Simulation summary

C17H13F3O5S (space group P-1), at 1 GPa
functional: HSE06+D3(BJ)
lowest ω_opt(Γ) (< 0 if imaginary): 31.93 cm-1

tetragonal CoNiAs (space group P4/nmm)
functional: GGA-PBEsol
lowest ω_opt(Γ) (< 0 if imaginary): 84.89 cm-1

trigonal Hf6N6TeS2 (space group P-31m)
functional: r²SCAN
lowest ω_opt(Γ) (< 0 if imaginary): 30.67 cm-1

monoclinic K2CaSnSe4 (space group P2/m)
functional: PET-MAD-S 1.6 (machine-learned potential)
lowest ω_opt(Γ) (< 0 if imaginary): 57.51 cm-1